First-principles data

formula; case; method; remark; result
amorphous TiO2 with 4.1 OH per 100 Å² of surface; "reaction [C4H9S]* + TiCl4 → Cl* + [C4H9S]TiCl3 at a full inhibitor layer of butanethiol (bound by BuSH + OH* → C4H9S* + H2O; 2.7 per nm²), less one molecule per cell,, 1.46 nm² supercell"; rev-vdW-DF2//r²SCAN+rVV10; "not checked against measurements; one patch of a glass that a learned potential made"; reaction energy including product desorption, relative to the separated reactants 0.22 eV
2H-WSe2; Bi atom occupying a Se lattice site (Bi_Se), each chemical potential set to the energy per atom of the pure element; DFT-HSE06; not checked against measurements; "energy of defect formation with the Fermi level at the gap centre 2.29 eV; energetically most favorable charge state, Fermi level halfway between VBM and CBM -1 e; E_form at the VBM (q = 0) 2.79 eV; E_form at the VBM (q = -1) 3.04 eV"
single Rh atom on a pristine 2D GaSe sheet, one monolayer thick and freestanding; -; RPBE on r²SCAN+rVV10 geometries; "not checked against measurements; a trap on the path costs more to leave"; trans-sheet penetration energy barrier measured from the as-landed position 0.13 eV
gaseous GeCl3(NMe3); name: trichloro(trimethylamine)germanium; ωB97M-V//ωB97X-D3(BJ); not checked against measurements; adiabatic ionization potential 5.87 eV
dissociation of adsorbed AlFI into adsorbed AlI and an adsorbed F atom on Al-terminated γ-TiAl(110); -; r²SCAN+rVV10//rev-vdW-DF2; "this method puts whole depositions too far uphill; the slab's lower magnetic state isn't used"; reaction energy E_rxn, non-interacting separate adsorbates 0.40 eV
aqueous cleavage of the Si-O bond of Si(OSiH3)2(SiH3)-OSiH3 (a cluster model of silicon's native oxide) by F⁻; extra explicit waters: 3, etchant: 1 M, mechanism: associative; LC-ωPBE-D3(BJ)/SMD//B3LYP-D4; this method missed its lab check; "free energy of the pre-reaction complex with respect to the isolated reactants at 25 °C 45.5 kJ mol⁻¹; ΔG(separated reactants → intermediate adduct) at 25 °C 39.4 kJ mol⁻¹; ΔG_TS2 relative to the free reactants (Si-O breaking, T = 25 °C) 79.2 kJ mol⁻¹; Gibbs free energy of the product complex relative to the separated reactants at 25 °C 50.5 kJ mol⁻¹"
amorphous SiO2 with 4.1 OH per 100 Å² of surface; "reaction O-H* + HfCl4 → O-HfCl3* + HCl at a full inhibitor layer of butylphosphonic acid (bound by BuPO3H2 + OH* → PC4H10O3* + H2O; 3.4 per nm²), supercell area 1.45 nm², p_gas = 10 Pa"; transition-state theory on optB88-vdW//r²SCAN+rVV10; "not checked against measurements; an unconfirmed saddle; one patch of a glass that a learned potential made; the separated products may be too high; the slab has a lower form; with estimated vibrations"; "log₁₀ of the net reaction rate per surface site (s⁻¹) at 150 °C, side reactions ignored -15.5; log₁₀ of the net reaction rate per surface site (s⁻¹) at 250 °C, side reactions ignored -10.2; log₁₀ of the net reaction rate per surface site (s⁻¹) at 350 °C, side reactions ignored -6.6"
OH adsorbed on Si(100)-(2×1), with one NH2 and one H on each dimer, and every NH2 on the same side of the row; coverage 0.85 per nm², intact; RPBE-D3//r²SCAN+rVV10; "not checked against measurements; a bond of the surface opens"; E_ads (negative for stable adsorption) -2.79 eV
one Sr atom on free-standing graphene with a four-atom hole (one C and its three neighbours); -; rev-vdW-DF2 on r²SCAN+rVV10 geometries; the same calculation in r2SCAN+rVV10 missed its lab check; "adsorption energy at the most stable site, relative to the isolated atom (positive = bound) 3.69 eV; saddle-point energy for permeation relative to the free atom -1.57 eV; most favourable site energy, adatom on the perfect sheet taken as zero -2.76 eV; energy of the penetration transition state referenced to the adatom on the pristine sheet -0.64 eV"
amorphous HfO2 with 6.7 OH per 100 Å² of surface; "reaction O-H* + HfCp(NMe2)3 → O-Hf(C5H5)(NMe2)2* + HNMe2 (HfCp(NMe2)3 = (cyclopentadienyl)tris(dimethylamido)hafnium) at a full inhibitor layer of butyltrihydroxysilane (bound by Si(nBu)(OH)3 + OH* → SiC4H11O3* + H2O; 4.2 per nm²), supercell area 1.19 nm², p_gas = 10 Pa"; transition-state theory on HSE06-D3(BJ)//r²SCAN+rVV10; "not checked against measurements; from a constrained structure, not a true saddle; one patch of a glass that a learned potential made; the reference layer relaxed to a lower form; with estimated vibrations"; log10 of the surface reaction rate constant relative to the adsorbed state, k in s⁻¹, T = 250 °C -60.4
HfSiO4 with an amorphous structure; one N2 molecule, bottleneck of one cell, ring = 4 Hf + 2 Si + 6 O, d(bottleneck center–nearest atom) = 1.96 Å in the unperturbed host, guest–host d_min = 2.51 Å for N···O; r²SCAN+rVV10; a learned potential made the glass; "site-to-site jump distance across the barrier 5.5 Å; greatest start-to-end displacement of an atom of the glass matrix in the activated hop 0.8 Å; migration energy Em for that individual jump from its shallower side, computed with coarser settings 0.72 eV; Em of that single hop from its lower-energy site (coarser settings) 1.25 eV"
pristine Cu(100); ordered monolayer of the thiol C11H24OS (R-SH → RS* + ½ H2, R = 11-hydroxyundecyl), surface density 4.51 molecules per nm², 2 in each cell; r²SCAN+rVV10 on rev-vdW-DF2 geometries; not checked against measurements; surface work function prior to functionalisation 4.65 eV